Computed values

Crystal, Symmetry, System, Functional, Remark, Substitution energy E_sub [eV]
Ta2GaC MAX phase, P63/mmc, "Sn substituting for Ga, 1 in 8", mBEEF, doubtful: it includes the strain energy of another functional's geometry, 0.74
NiIr3Sc4, I4/mmm, "Fe replacing Ir (Fe_Ir) (site 1 of 2), 1 in 12", PBEsol, -, 1.86
Ta3Sn, Pm-3n, "Cd substituting for Sn, 1 in 8", r2SCAN+SOC, -, 1.62
SnCo2Mn, Fm-3m, "Mg replacing Sn (Mg_Sn), 1 in 8", r2SCAN, -, 1.17
SnZnCu2S4, Pmn2_1, "Hg replacing Zn (Hg_Zn), 1 in 4", r2SCAN, -, 1.57
ordered Hf0.8Zr0.2SSe, P3m1, "Te replacing S (Te_S) (site 2 of 5), 1 in 15", MACE-MPA-0+D3(BJ) (machine-learned potential), -, 1.25
Sn3AgHf5, P6_3/mcm, "Zr replacing Hf (Zr_Hf) (7-fold site), 1 in 20", r2SCAN, -, -0.37
WMoS2Te2, P21/m, "I substituting for S (next to 3 W), 1 in 8", r2SCAN+D3(BJ), -, 0.90
Cr4GeC2P, P-6m2, "S substituting for P, 1 in 4", HSE06, doubtful: it includes the strain energy of another functional's geometry, -0.92
MnCo2CSn, P4/mmm, "Pd replacing Co (Pd_Co), 1 in 12", PBEsol, doubtful, 0.77
In2La6NO, Fm-3m, "Sn replacing In (Sn_In), 1 in 8", LDA, doubtful: it includes the strain energy of another functional's geometry, -0.76
Al3AgCo, P3m1, "Ga replacing Al (Ga_Al) (8-fold site), 1 in 18", GAM, -, -0.50
TiPdAu6, C2/m, "Zn substituting for Pd, 1 in 4", r2SCAN+D3(BJ), doubtful: it includes the strain energy of another functional's geometry, -0.14
Al6Cu2CoRh, P3m1, "Hg replacing Al (Hg_Al) (next to 6 Al, 1 Co, 1 Cu and 3 Rh), 1 in 18", optPBE-vdW, doubtful: it includes the strain energy of another functional's geometry, 2.04
ZnRh3Ca2, R-3m, "Ga replacing Zn (Ga_Zn), 1 in 4", PBEsol, -, -0.80
Ru2K4OCl10, I4/mmm, "Se replacing Cl (Se_Cl) (1-fold site), 1 in 20", r2SCAN, -, 1.92
Pt2La2Ge3, P2_1/m, "Ga replacing Ge (Ga_Ge) (3-fold site), 1 in 12", PBEsol, -, 0.21
Cu2HgSnSTe3, Cm, "In substituting for Hg, 1 in 4", HSE06, -, 0.07
ordered Mg0.5Zn0.5Se, I-42d, "Ag replacing Mg (Ag_Mg), 1 in 8", MACE-MPA-0 (machine-learned potential), -, 2.46
SrCu2O2, I41/amd, "Fe substituting for Cu, 1 in 12", PBEsol, -, 0.71
Ni3IrY2As4, P-4m2, "Si replacing As (Si_As) (site 1 of 3), 1 in 16", HSE06, -, -0.14
IrSc3O6, R-3, "Ca replacing Sc (Ca_Sc), 1 in 12", SOGGA, doubtful: it includes the strain energy of another functional's geometry, 2.09
ordered Zr0.5Ti0.5NbN2, P3m1, "P replacing N (P_N) (next to 3 Nb and 3 Ti), 1 in 16", r2SCAN, -, 3.27
Ga5CoSr, P4/mmm, "Hf replacing Sr (Hf_Sr), 1 in 4", r2SCAN, -, -1.17